{"formula": "PdMg3", "sg": "P6_3/mmc", "xc": "r²SCAN", "spectral position of the reflectivity minimum [nm]": 400, "reflectivity at the dip wavelength [%]": 54}
{"formula": "Ga4Au2Sr3", "sg": "C2/m", "xc": "r²SCAN", "Im ε_inter at ħω = 0.5 eV": 63, "Im ε_inter at ħω = 0.75 eV": 32, "Im ε_inter at ħω = 1 eV": 25, "Im ε_inter at ħω = 1.25 eV": 17, "Im ε_inter at ħω = 1.5 eV": 21, "Im ε_inter at ħω = 2 eV": 12}
{"formula": "Y3Rh7Ge4", "sg": "C2/m", "xc": "r²SCAN", "Drude plasma frequency [eV]": 2.45, "rms band velocity at the Fermi level [×10⁵ m/s]": 3.08, "ρ·λ [×10⁻¹⁶ Ω m²]": 28.1, "minimum plasma frequency [eV]": 2.01, "maximum Drude plasma frequency [eV]": 2.99, "electrical resistivity times electron mean free path (ρ·λ) for transport along the best axis [×10⁻¹⁶ Ω m²]": 20.5}
{"formula": "CoThAs", "sg": "P-3m1", "xc": "r²SCAN", "net magnetic moment μ [μ_B/atom]": 0.0}